Calculated properties

[rev-vdW-DF2] Si-terminated Mo5Si3(110) with an adlayer of CH3, simulation cell of 1.01 nm² in the surface plane: work function (7.0 per nm²) = 3.82 eV, mean Bader charge per adsorbate (7.0 per nm²) = -0.54 e, work function (9.0 per nm²) = 3.76 eV, mean Bader charge per adsorbate (9.0 per nm²) = -0.56 e, work function (9.9 per nm²) = 3.74 eV, mean Bader charge per adsorbate (9.9 per nm²) = -0.57 e
[r2SCAN+rVV10] a 3-atom Mo cluster on bare monoclinic HfO2(-111), lowest heaped or upright form: shortest Mo-Mo distance within the cluster = 2.15 Å, shortest distance to a surface O atom = 2.09 Å, net Bader charge on the cluster = 0.42 e, net Hirshfeld spin moment on the cluster = 0.1 μB, adhesion energy against the free cluster frozen in this shape (positive if bound) = 3.77 eV
[ωB97M-V//ωB97X-D3(BJ)] the gas-phase dissociation CoCp(CO)(NH3)⁻ (in loosely held pieces) → Co(CO)(NH3) + Cp⁻ (remark: not checked against measurements; the double hybrid and the other functionals disagree; spin-contaminated): dissociation energy at 0 K = 1.60 eV
[TASK] V_O + H near the interface of a-SiO2 on a-InGaZnO4 (model 2), at a depth of 5.7 Å in amorphous SiO2 from interface 2 (remark: one site in one model; the passivant doesn't stay bonded at the defect; its depth differs with its charge; the same calculation in HSE06 missed its lab check): transition level above valence band of amorphous InGaZnO4 (+3/+1) = 0.55 eV
[r2SCAN+rVV10] amorphous SiO2 surface with OH at an areal density of 4.1 nm⁻², surface O atom (bonded to Si, and to Hf of the adsorbate; 0.6 Å below the adsorbate-free surface's top heavy atom) beside reacted HfCp(NMe2)3 (turned into C11H24HfN3 (with H from the slab, on O)), coverage 0.69 × 10¹⁴ cm⁻² (remark: one small patch, and a learned potential made the glass; the surface is metastable, as it has a lower form; other products may be lower): bond length O-Si = 1.59 Å, bond length O-Hf (to the adsorbate) = 2.05 Å
[rev-vdW-DF2//r2SCAN+rVV10] clean Cu(111), tetrakis(dimethylamido)hafnium adsorbed on a full inhibitor layer of 1-octanethiol (bound by OctSH → C8H17S* + ½ H2; 6.1 per nm²), less one molecule per cell,, lateral cell area: 1.48 nm² (remark: not checked against measurements): molecular adsorption energy (negative if bound) = -0.53 eV
[ωB97M-V/SMD//B3LYP-D4] aqueous cleavage of the Ge-Ge bond of Ge(OGeH3)3-GeH3 (a cluster model of germanium under its native oxide) by OH⁻, 3 extra explicit H2O, [etchant] = 1 M, associative pathway (remark: this method missed its lab check; ωB97M-V's barriers for Ge and SiGe are far above those from measured etch rates): Gibbs energy barrier at 25 °C (largest rise from the reactants or any minimum reached first) = 75.0 kJ/mol, log10 of the Eyring rate per bond in s⁻¹ (25 °C, 1 mol/L of etchant) = -0.3, log10 of the second-order Eyring rate constant per bond in L mol⁻¹ s⁻¹ (25 °C, dilute limit) = -0.3
[HSE06 on r2SCAN geometries] amorphous indium gallium oxide with an atomic In:Ga ratio of 1:1, H atom (neighbours Ga at 1.64 Å (which has 4 O), In at 2.09 Å (5 O); nearest O at 2.48 and 2.54 Å) at an O vacancy holding one H (charge -1; as H on metal; the missing O was bonded to 1 In and 2 Ga; nearest metals In at 1.5 Å, Ga at 1.7 Å, Ga at 2.7 Å, Ga at 3.5 Å and In at 3.7 Å) (remark: such values missed their lab check, which had only other elements; a learned potential made the glass; metals trap two of the electrons, and in HSE06 such forms are almost never as stable as charge +1): quadrupole coupling C_Q of ²H = 0.070 MHz, field-gradient asymmetry η = 0.17
[B2GP-PLYP-D3(BJ)//ωB97X-D3(BJ)] gas-phase ion-pair formation e⁻ + AlH3(NEtMe2) → AlH3⁻ + NEtMe2⁺ + e⁻ (remark: not checked against measurements): thermochemical threshold energy at 0 K = 8.64 eV
[RPBE//rev-vdW-DF2] scission of surface-bound MoO2(CH3)Br into surface-bound MoO2Br and CH3 on Mo(321) (remark: further bonds break past the saddle): activation barrier from the adsorbed reactant = 0.36 eV
[rev-vdW-DF2//r2SCAN+rVV10] bare monoclinic ZrO2(-111), etch step *Zr + *OH + HBr(g) → *Zr-Br + H2O(g) (HBr turning OH into H2O; once the site has reacted with 1 HBr), 1.33 nm² cell (remark: not checked against measurements): adsorption energy before reaction (negative if bound) = -0.36 eV, reaction energy (from the separated reactants to the separated products) = -0.27 eV, reaction energy (from the separated reactants to the adsorbed products, before desorption) = -0.70 eV, desorption energy of the gaseous product = 0.42 eV
[HSE06] c-Si: on-site force constant of Si (in any direction) = 14.3 eV/Å²